Within rev-vdW-DF2, a bilayer of BiTeCl (Te-Bi-Cl from the bottom) sliding from AbC AbC to AbC BcA stacking (sites lettered from the bottom, anions in capitals) (remark: not checked against measurements) is found to have a lattice constant (fixed at the lone layer's) of 4.250 Å, a change in the electrostatic potential step (vacuum above minus below) of 55.7 mV and a switchable 2D polarization (half the magnitude of the change in the vertical dipole per area) of 0.246 pC/m.

a HfSe2-supported ZrSSe layer (S-Zr-Se bottom to top) under the AbC AcB → AbC BaC sliding transition (atomic planes listed from the bottom, A/B/C for anions, layers strained to share one in-plane unit cell) was studied in rev-vdW-DF2 (remark: not checked against measurements), where its lattice constant equals 3.723 Å, its change in the electrostatic potential step (vacuum above minus below) equals -96.9 mV and its switchable 2D polarization (half the magnitude of the change in the vertical dipole per area) equals 0.429 pC/m.